Simulation summary

According to EAM (force field), Fe3Ni4 (Immm, orthorhombic) has a G_Hill of 114.0 GPa, a Young's modulus E in the Hill approximation of 296.9 GPa, a ν_VRH of 0.303, a longitudinal wave speed cL in a polycrystal of 6.641 km/s, a transverse wave speed cT in a polycrystalline solid of 3.533 km/s and a Debye temperature from elastic wave velocities of 537.5 K.
According to PBEsol, K2Na2PbO4 (C2/m) (remark: doubtful) has a hole eff. mass (directional harmonic avg.) of 1.599 m_0.
At the r2SCAN level, a neutral Zn-on-Ca antisite (ZnCa) in SrCaZn2As3 (P-1, triclinic) (supercell size: 28 atoms) shows a calculated largest spacing between adjacent energy levels near the Fermi level of 0.503 eV and a calculated energy of the lowest unoccupied state relative to the highest occupied state of 0.503 eV.
At the BEEF-vdW level, MgLiCuSiSTe3 (P1, triclinic) shows a mean atomic volume of 27.0 A^3/atom.
According to HSE06, an O-for-C substitution (OC) (next to 6 Zr) in Zr5TiC6 (P-1, triclinic) (1 out of 18) has an electronic DOS in a window of about ±0.4 eV centered on the Fermi energy of 0.120 states/eV per atom.
At the optB86b-vdW level, a Zn-for-Ga substitution (ZnGa) in In3Ga2AlAs6 (Pmm2, orthorhombic) (1 out of 4) (remark: doubtful: it includes the strain energy of another functional's geometry) shows an energy of substitution of 0.60 eV.
At the r2SCAN+SOC level, the (100) surface of SrYGa4 (I-4m2, tetragonal) (d_slab = 8.4 Å) shows a calculated E_gap of 0.00 eV.
According to HSEsol, Mg3AgZn8 (P3m1, trigonal) has an electronic DOS in a window of about ±0.4 eV centered on the Fermi energy of 0.198 states/eV per atom.
At the PBEsol level, a neutral Zn interstitial in La2PdZn4Ga3 (P-4m2) (30-atom cell, from the pure elements) shows an E_form of 1.07 eV.
According to HSE06, a Sc-for-Zr substitution (ScZr) in HfZrTiPd4As4 (Pm, monoclinic) (1 out of 4) has a calculated energy of the lowest unoccupied state relative to the highest occupied state of 0.000 eV.
At the r2SCAN level, a N-for-O substitution (NO) (site 4 of 4) in MgTi2O4 (R3m, rhombohedral) (1 out of 16) shows a length of lattice vector a of 5.877 Å, a c-axis lattice parameter of 15.05 Å, a mean distance between the dopant and its 4 nearest neighbours of 1.999 Å and a relative change in mean atomic volume of 0.080 %.
According to N12, B substituting for Ge in orthorhombic CuGeO3 (Pmma) (1 in 8) (remark: not the ground state) has a total spin magnetic moment of the cell of 7 μ_B and a maximum local spin moment of 0.536 μ_B.
According to vdW-DF-C09, LaAuZnAs2 (P3m1, trigonal) has an electronic DOS in a window of about ±0.4 eV centered on the Fermi energy of 0.112 states/eV per atom.
According to LDA, a (11-20) film of KScSe2 (about 14 Å thick (on the ordered crystal's own axes), with Ag for the outermost K) has an IP of 5.60 eV.
At the HSE12s level, the (010) surface of RbBeCl3 (Cmc21) (20.6 Å film) shows an electron affinity (EA) of 1.37 eV.
According to HSE06+D3(BJ), HfZrVTeSe5 (P1, triclinic) has a calculated E_gap of 0.00 eV.